{"formula": "ScWN2", "sg": "P-1", "xc": "r2SCAN+rVV10", "net spin moment [Bohr magnetons per atom]": 0.00}
{"formula": "LiMg15", "sg": "P-6m2", "xc": "r2SCAN", "net spin moment [Bohr magnetons per atom]": 0.00}
{"formula": "Co2FeO4 (iron cobaltite)", "sg": "Imma", "experiment": "Co2FeO4 (spinel, Fd-3m): saturation moment per atom 0.14 μB (0 K)", "xc": "HSE06", "net spin moment [Bohr magnetons per atom]": 0.29}
{"formula": "CeMg2Ni9", "sg": "R-3m", "xc": "r2SCAN", "net spin moment [Bohr magnetons per atom]": 0.21}
{"formula": "MnFe5Al4", "sg": "Pmmm", "xc": "r2SCAN", "net spin moment [Bohr magnetons per atom]": 0.00}
{"formula": "TlGaSe2 (thallium gallium diselenide)", "sg": "I4/mcm", "xc": "r2SCAN", "net spin moment [Bohr magnetons per atom]": 0.00}
{"formula": "Ti3Mo2Si3", "sg": "P63/mcm", "xc": "r2SCAN+rVV10", "net spin moment [Bohr magnetons per atom]": 0.00}
{"formula": "BaCd3Zn8Te12", "sg": "P1", "xc": "HSEsol", "net spin moment [Bohr magnetons per atom]": 0.00}